{"compound": "P migration along the hcp Ru (11-24)[1-100] symmetric tilt GB", "method": "RPBE", "remark": "the same calculation in r2SCAN missed its lab check", "energy difference between substitutional P and the most stable state of P there [eV]": 0.33, "relative energy of the substitutional P–vacancy pair on Ru sites, referenced to the most stable P state there [eV]": 1.54, "ΔE_int for P (interstitial or interstitialcy, relative to the most stable P state there) [eV]": 0.00}